DFT results

Mg2CdZn2S5 (space group R3m) was studied in HSE06 hybrid DFT, where its computed VBM–CBM gap equals 3.1 eV.

CaCu2Se2 (space group P-3m1) was studied in HSE06 hybrid DFT, where its computed VBM–CBM gap equals 1.8 eV.

Within TPSS, yttrium fluoroselenide (YSeF) (space group P4/nmm) is found to have a computed VBM–CBM gap of 1.5 eV.

PtNiGe2 (space group Pmc2_1) was studied in HSE06 hybrid DFT, where its computed VBM–CBM gap equals 0.0 eV.

Within HSE06 hybrid DFT, FrRb2Br3 (space group P-3m1) is found to have a computed VBM–CBM gap of 5.2 eV.

MoSi2C3 (space group I-4m2) was studied in DFT-LDA, where its computed VBM–CBM gap equals 0.0 eV.

Within PBEsol+DMFT, Ti3W3Ge2Si (space group P-62m) is found to have a computed VBM–CBM gap of 0.0 eV.

Within PBEsol+D3(BJ), B2BrI5 (space group Pm) (under 6 GPa pressure) is found to have a computed VBM–CBM gap of 1.4 eV.

Within HSE06 hybrid DFT, BaZnOSe (space group P63mc) (on the lattice of BaZnOS) is found to have a computed VBM–CBM gap of 3.4 eV.

Within DFT-LDA, In2NP (space group P3m1) is found to have a computed VBM–CBM gap of 0.0 eV.

Within DFT (PBEsol), In2BP3 (space group Imm2) is found to have a computed VBM–CBM gap of 0.2 eV.

Ga2BP3 (space group P3m1) was studied in TPSSh, where its computed VBM–CBM gap equals 1.5 eV.

Within PBE0, CaC2-type strontium carbide (+0.5% biaxial strain parallel to (100)) is found to have a computed VBM–CBM gap of 3.6 eV.

Within DFT-LDA, MgCd3SeTe3 (space group Amm2) is found to have a computed VBM–CBM gap of 0.6 eV.

Within HSE06 hybrid DFT, Al3As2Sb (space group P3m1) (+1% biaxial strain parallel to (0001)) is found to have a computed VBM–CBM gap of 1.4 eV.

RhCu2Ag2 (space group C2/m) was studied in HSE06 hybrid DFT, where its computed VBM–CBM gap equals 0.0 eV.